Task: estimate the HISS result for orthorhombic V3C in Cmcm.
Answer: DOS within ~0.2 eV of EF 0.341 states/eV per atom

Task: estimate the PET-OMat-S (machine-learned potential) result for the (110) surface of LaY5Al4 in P4/mmm (10.0 Å film).
Answer: surface energy per unit area 0.9 J m⁻²